Compound, Space group, System, Theory, Remark, Result
rhombohedral Zr2Ge3SiN8, "R3m, No. 160", -, HSE06, -, theoretical width of the largest electronic gap close to EF 2.987 eV; theoretical energy of the lowest unoccupied state relative to the highest occupied state 2.987 eV
monoclinic Ti6C5O, "C2/m, No. 12", -, optPBE-vdW, -, density of states within about 0.4 eV of the Fermi energy 0.287 states/eV per atom
orthorhombic Ca-La-Ir compound Ca2LaIr, "Pnma, No. 62", "(010)-oriented surface, t_film = 14.4 Å", mBEEF, -, density of states within about 0.2 eV of the Fermi energy 0.775 states/eV per atom
trigonal nickel gold tin antimonide NiAuSnSb, "P3m1, No. 156", "Cd_Sn defect, 1 out of 9", PBEsol, -, density of states within about 0.4 eV of the Fermi energy 0.458 states/eV per atom
monoclinic gallium aluminum nitride Ga6AlN7, "Cm, No. 8", "neutral V_Ga defect (site 3 of 6), 28-atom simulation cell", r2SCAN, -, mean outward relaxation of the nearest neighbours around the defect 0.188 Å; largest displacement of a host atom 0.215 Å
monoclinic MgPd7Sb2As2, "C2/m, No. 12", "P_As defect, 1 out of 8", PBEsol, -, substitution energy -0.36 eV
Hf3ZrSe4H8, R3m, -, WC, -, atomic volume 11.8 Å3/atom
monoclinic zirconium tantalum germanide Zr2Ta3Ge4, "P2_1/c, No. 14", "(010)-oriented surface, t_film = 6.9 Å", HSEsol, doubtful: it includes the strain energy of another functional's geometry, surface energy per unit area 2.53 J m-2
Mg2Zn5O7, Imm2, -, M06-SX, -, theoretical width of the largest electronic gap close to EF 3.141 eV; theoretical energy of the lowest unoccupied state relative to the highest occupied state 3.141 eV
Ba2DySbO6, Fm-3m, -, MS0, -, largest atomic spin magnetic moment 4.741 μB
Sc3Se2, Pnma, "W substituting for Sc (site 2 of 3), 1 in 24", r2SCAN, -, substitution energy 3.46 eV
rhombohedral Sb3Te2, "R-3m, No. 166", -, vdW-DF-C09, -, density of states within about 0.2 eV of the Fermi energy 0.543 states/eV per atom
tetragonal Ti2IrCo2NiAl2, "P-4m2, No. 115", -, PBEsol+DMFT, -, largest long-lived d-shell local moment in the paramagnetic state 0.612 μB; instantaneous d-shell moment (maximum over sites) 1.568 μB; mass enhancement m*/m 1.767
rhombohedral SnGeSeTe, "R3m, No. 160", -, SevenNet-l3i5 (machine-learned potential), -, wavenumber of the lowest-lying optical phonon at the Brillouin zone centre (negative if imaginary) 53.89 cm^-1
tetragonal Hf-Pd-Cu compound HfPdCu, "P4/mmm, No. 123", "(110)-oriented surface, t_film = 4.7 Å", HSE06, doubtful: it includes the strain energy of another functional's geometry, surface energy per unit area 1.63 J m-2
cubic Pt-Pd compound Pt7Pd, "Fm-3m, No. 225", -, PBEsol, -, density of states within about 0.4 eV of the Fermi energy 1.524 states/eV per atom
tetragonal titanium molybdenum vanadium oxide TiMoVO6, "P4_2nm, No. 102", "(100)-oriented surface, t_film = 9.4 Å", PBEsol, doubtful: the gap is so narrow that the bands may be crossed or inverted, theoretical electronic band gap 0.07 eV
cubic potassium niobium ruthenium oxide K2NbRuO6, "Fm-3m, No. 225", "S_O defect, 1 out of 24", HSE06, "doubtful: the cells may differ in a second way, such as a distortion that only some of them made, so their differences needn't come from the stated change", density of states within about 0.4 eV of the Fermi energy 0.229 states/eV per atom
cubic lanthanum indium nitride La6In2N, "Fm-3m, No. 225", "(111)-oriented surface, t_film = 11.6 Å", HISS, -, theoretical electronic band gap 0.00 eV
tetragonal Pt-Au-Sn compound PtAuSn4, "P4/mmm, No. 123", "(101)-oriented surface, t_film = 3.8 Å", AM05, -, theoretical electronic band gap 0.00 eV
monoclinic magnesium cadmium selenide Mg3Cd5Se8, "Pm, No. 6", "neutral V_Se defect (site 1 of 6), relative to the pure elements, supercell of 32 atoms", PBEsol, -, formation enthalpy 2.75 eV
tetragonal strontium palladium zinc silicide Sr2Pd4ZnSi3, "P-4m2, No. 115", "Bi_Si defect (4-fold site), 1 out of 12", PBEsol, -, density of states within about 0.4 eV of the Fermi energy 0.497 states/eV per atom
orthorhombic Y-Ir-Ga compound Y5Ir2Ga, "Fmmm, No. 69", "La_Y defect (3-fold site), 1 out of 20", PBEsol, -, density of states within about 0.4 eV of the Fermi energy 0.932 states/eV per atom
orthorhombic calcium cadmium oxide Ca2CdO3, "Immm, No. 71", -, r²SCAN+D3(BJ), doubtful, directionally averaged hole effective mass (harmonic mean) 1.145 mₑ